Computed values

| compound | case | method | remark | result |
|---|---|---|---|---|
| CH₃ on Br-precovered (7.3 nm⁻²) Al-terminated γ-TiAl(110) | surface cell area 1.37 nm² | rev-vdW-DF2 | the surface itself rearranges; an adsorbed state may be short-lived; the layer has a lower arrangement that the search missed; may include a further rebuilding of the surface | net Bader charge on the adsorbate -0.69 e; work function change on adsorption -0.10 eV; highest harmonic wavenumber of the adsorbate 3009 cm-1 |
| chlorotrimethylsilane on the clean Ru(101̄0) surface | molecular adsorption, coverage 1.09 nm⁻² | r2SCAN+rVV10 | at best metastable, as a reacted form is lower in r2SCAN+rVV10 | net Bader charge on the adsorbate 0.01 e; work function change on adsorption -1.39 eV |
| SiCl2 adsorbed on Si-terminated Mo3Si(110) precovered with 8.9 C per nm² | 1.35 nm² cell | rev-vdW-DF2 | the surface itself rearranges; an adsorbed state may be short-lived; may include a further rebuilding of the surface | net Bader charge on the adsorbate -0.17 e; work function change on adsorption 0.24 eV; highest harmonic wavenumber of the adsorbate 514 cm-1 |
| RhCl(CO)₂* on Si-terminated RhSi(011) (MnP prototype, b < a < c) at a preadsorbed Si coverage of 12.6 nm⁻² | surface cell area 1.58 nm² | rev-vdW-DF2 | the surface itself rearranges; an adsorbed state may be short-lived; it may split as it lands; the search may have missed a lower arrangement of the layer | net Bader charge on the adsorbate -1.04 e; work function change on adsorption 0.06 eV; highest harmonic wavenumber of the adsorbate 2012 cm-1 |
| EtSH adsorbed on bare Ge(111), with adatoms and rest atoms (2×2) | molecular adsorption, coverage 0.60 nm⁻² | r2SCAN+rVV10 | a bond of the surface opens | net Bader charge on the adsorbate 0.14 e; vacuum level shift on adsorption -0.53 eV |
| Ir(hfac)(CO)2 adsorbed on Ir(111) precovered with 6.2 CH3 per nm² | 1.61 nm² cell, hfac: hexafluoroacetylacetonate | rev-vdW-DF2 | - | net Bader charge on the adsorbate -0.50 e; work function change on adsorption 0.11 eV; highest harmonic wavenumber of the adsorbate 3152 cm-1 |
| SiN(CH₃)₂/CoSi₂(110) with mixed Co/Si termination | - | rev-vdW-DF2 | - | net Bader charge on the adsorbate 0.25 e; work function change on adsorption (one adsorbate per 1.21 nm²) -0.68 eV; highest harmonic wavenumber of the adsorbate 2979 cm-1 |
| SiF4 adsorbed on hydroxylated monoclinic HfO2(001), with 7.6 bridging OH per nm² | coverage 0.95 per nm², intact | r2SCAN+rVV10 | - | net Bader charge on the adsorbate -0.04 e; vacuum level shift on adsorption 0.78 eV |